Simulation summary

Formula; Symmetry; Case; Functional; Result
LaYAl₂O₆; R32; (0001) in-plane biaxial strain of -2%; DFT-PBE; out-of-plane strain ε⊥ for the (0001) orientation 0.999 %
antiperovskite Fe₃RhN; -; (001) in-plane biaxial strain of +1%; LDA (VWN); "average DOS within approximately ±0.2 eV of the Fermi level 1.101 states/eV per atom; electron spin polarization in an energy window around EF -23.29 %; max. atomic spin moment ms 2.435 μB"